Computed values

Compound & Symmetry & System & Functional & Remark & Result \\
\hline
wurtzite GaN & P6$_3$mc & vacancy–Al defect pair (V$_{\mathrm{Ga}}$–Al$_{\mathrm{Ga}}$), total magnetization (μB): 2 for q = -1, 1 for q = -2 & DD-r2SCAN & from an extrapolated curve; such barriers missed their lab check, and real ones can be far lower & classical electron-capture energy barrier from the crossing of the configuration-coordinate curves, initial charge -1 0.36 eV; classical hole-capture energy barrier from the crossing of the configuration-coordinate curves, initial charge -2 1.30 eV \\
RuSi & Pm-3m & in shear on (110) along [001], other stresses relaxed & DFT-r2SCAN & past the first instability in r2SCAN & shortest Ru–Si bond length at peak stress among bonds present in the unstrained crystal 2.39 Å; max. Ru-Si interatomic distance at max. stress (zero-strain neighbor list) 3.02 Å; smallest ruthenium–ruthenium separation at maximum stress between atoms that were neighbours at zero strain 2.97 Å; longest Ru–Ru bond length at peak stress (bonds as defined in the unstrained crystal) 3.03 Å; smallest silicon–silicon separation at maximum stress between atoms that were neighbours at zero strain 2.97 Å; longest Si–Si bond length at peak stress (bonds as defined in the unstrained crystal) 3.03 Å \\
ZrSiO4 & I41/amd & Y on Zr's site, charge 0, spin 1/2, about C1 symmetry, nucleus: Si with 4 O at 1.60 to 1.66 Å, 1.66 Å from the atom with the most spin & DFT-HSE06 & the defect's images may have set the spin's place & net unpaired spin inside the atomic Voronoi polyhedron -0.008 electrons; s-orbital spin population in the atom's PAW sphere -0.003 electrons; spin-up minus spin-down p occupation in the atom's PAW sphere -0.007 electrons \\
hydroxylated rutile SnO$_2$(110) at terminal and bridging OH coverages of 4.7 and 4.7 per nm² & - & reaction O-H* + InMe2(dmp) → O-InMe(dmp)* + CH4 (first ligand exchange; dmp = 3-dimethylaminopropyl), periodic surface cell, 1.29 nm² & r2SCAN+rVV10 & other bonds change too; sensitive to the slab's thickness & R(H-C) in the transition-state geometry, new bond 1.45 Å; R(In-O) in the transition-state geometry, new bond 2.19 Å; TS bond length of the O–H bond that is cleaved 1.19 Å; TS bond length of the In–C bond that is cleaved 2.36 Å; lower bound on the magnitude of the imaginary frequency at the transition state 929 1/cm \\
gaseous CH3 & - & name: methyl radical & binary-encounter-Bethe (BEB) theory on G0W0 levels//ωB97X-D3(BJ) & not checked against measurements & incident electron energy at maximum ionization cross section 72 eV \\
clean α-Al$_2$O$_3$(0001) & - & O atom (bonded to C; one of 3 alike) of intact adsorbed dicobalt hexacarbonyl tert-butylacetylene, surface concentration Γ = 0.73 nm⁻² & HSE06 ΔSCF on r2SCAN+rVV10 geometries & its lab check passed, but had no case like this; a bond of the surface opens; less sure, as electrons probably drifted into a level that the hole pulls down & O 1s BE (vs. E$_{vac}$ of the adsorbate-free surface, one-point calibration to experiment) 539.64 eV; ΔBE(O 1s) vs. the substrate peak 4.41 eV \\
amorphous gallium zinc oxide with an atomic Ga:Zn ratio of 1:5 & - & O atom (bonded to 1 Ga and 3 Zn; 2.90 Å from the defect) at interstitial H (charge -1; as H on metal; nearest metals Zn at 1.7 Å, Zn at 1.8 Å, Zn at 2.8 Å, Zn at 3.3 Å and Zn at 3.4 Å) & HSE06 on r2SCAN geometries & such values missed their lab check; a learned potential made the glass; usually not the lowest form at this charge & ¹⁷O C_Q -2.78 MHz \\
diffusion of the pair of substitutional As and a vacancy on Si sites along the (103)[010] symmetric tilt grain boundary in C11b WSi2 & - & - & DFT-PBEsol & not checked against measurements & E$_{seg}$ relative to the same defect in bulk WSi$_2$ (negative = bound) -1.11 eV \\
polar Pca2₁ phase of HfO$_2$ with 6.25 cat.% Al and 6.25 cat.% Ta & - & epitaxial constraint: polar phase (001), biaxial strain 0%, orientation of lowest energy for this phase, 1 SQS, Hf$_{28}$Al$_2$Ta$_2$O$_{64}$ & DFT-r2SCAN & not checked against measurements & energy relative to the polar orthorhombic Pca2_1 film 0.0 meV per formula unit \\
SiHCl$_2$ adsorbed on the PF$_3$-precovered Si-terminated NiSi$_2$(111) surface (1.7 PF$_3$/nm²) & - & cell cross-section 1.15 nm^2 & r2SCAN+rVV10//rev-vdW-DF2 & the same calculation in rev-vdW-DF2 missed its lab check on clean surfaces; an adsorbed state may be short-lived & formation energy (gas-phase references: HCl, SiH$_4$, H$_2$) -2.69 eV; adsorption energy penalty vs. the clean surface (positive = weaker binding) -0.11 eV \\
vapor-phase conversion of Co(CH$_2$CHCH$_2$)(CO)$_2$ into Co(CH$_2$CHCH$_2$)(C$_2$H$_5$)I(CO)$_2$ via CH$_3$CH$_2$I oxidative addition & - & - & ωB97M-V//ωB97X-D3(BJ) & this method missed its lab check on transition metals' reaction enthalpies; the path may end in a higher isomer of the product & H(products) − H(reactants) at 298 K -48.2 kJ mol⁻¹; ΔG of reaction at 100 °C and 1 bar 24.2 kJ mol⁻¹; ΔG of reaction at 200 °C and 1 bar 43.6 kJ mol⁻¹; ΔG of reaction at 300 °C and 1 bar 62.9 kJ mol⁻¹; ΔG of reaction at 400 °C and 1 bar 81.9 kJ mol⁻¹ \\
inward diffusion of chlorine at the Si-terminated (021) surface of C49 TiSi$_2$ & - & axes a < c < b, 1.2 Cl atoms/nm², from its most stable site up to 2.37 Å deep to that 2.37 to 4.73 Å deep & RPBE on rescaled rev-vdW-DF2 geometries & not checked against measurements; the real surface would probably be partly covered by its own adatoms; metastable, as a structure with a displaced host atom lies over 1 eV lower; the saddle leads to a state with a displaced host atom; not the effective barrier, as the route passes a lower minimum that would trap the atom & energy of the saddle point relative to the starting site, without zero-point energy 1.79 eV \\
short-circuited TiN(111)/Hf$_{0.5}$Zr$_{0.5}$O$_2$(001)/TiN(111) capacitor with a polar Pca2_1 film and Ti-terminated electrodes & - & abrupt-interface monodomain model, ordered alloy 8 cation planes thick, TiN (rock salt) epitaxially strained to the film, P vs. cubic fluorite, added N coverage of 1/2 per outermost cation at the upper interface, P toward the lower interface & TASK on r2SCAN+rVV10 geometries & the same calculation in HSE06 missed its lab check; the film became distorted at an interface & electron injection barrier at the electrode to which the polarization points 0.50 eV \\
monoclinic HfO$_2$ & P2$_1$/c & W–C defect pair (W$_{\mathrm{Hf}}$–C$_{\mathrm{O}}$), most favourable atomic arrangement for each defect charge & DFT-HSE06 & the supercell may bias an open shell's anisotropy; not checked against measurements & lowest principal elastic dipole moment at charge -2 and E$_F$ = E$_v$ (positive sign: defect expands the lattice) 0.9 eV; elastic dipole P$_{mid}$ (intermediate eigenvalue, positive for outward expansion of the crystal), charge -2, E$_F$ = VBM 1.9 eV; largest principal value of the elastic dipole tensor in charge state -2 with the Fermi level at the VBM (positive for lattice expansion) 11.7 eV \\
amorphous SiO2 with 4.1 F per nm² & - & etch step (*O)SiF3 + COF2(g) → *OCOF + SiF4(g) (COF2 breaking the last Si-O back bond; once the site has reacted with 2 HF), at the Si that starts bonded to F at 1.56, F at 1.57, F at 1.57 and O at 1.60 Å, whose 1.60 Å bond breaks, 1.45 nm² cell & HSE06-D3(BJ)//r2SCAN+rVV10 with a ωB97M-V cluster correction & r2SCAN+rVV10 missed its lab check on barriers; one patch of a glass that a learned potential made; one site of one small amorphous model; the surface is metastable, as it has a lower form & activation barrier relative to the adsorbed reactants 2.54 eV; ΔE‡ measured from the separated reactants 2.22 eV; reverse activation energy relative to the adsorbed products 2.39 eV \\
reaction Rh(CH2CHCHCH2)(Cp)* → Rh(Cp)* + CH2CHCHCH2* on Rh(111) precovered with 5.7 NH per nm² & - & cell cross-section 1.57 nm^2 & harmonic transition-state theory on optB88-vdW//rev-vdW-DF2 & the same calculation in rev-vdW-DF2 missed its lab check on clean surfaces' barriers; the barrier may be too high, as the path starts above the reactants' lowest state; the saddle has no imaginary mode on a rigid slab; DFT didn't follow the whole path; may be too fast, as any rise to the separated fragments isn't counted & log10 of the unblocked reaction probability per gas-surface encounter at 300 °C (no blocking by the layer) -3.2 \\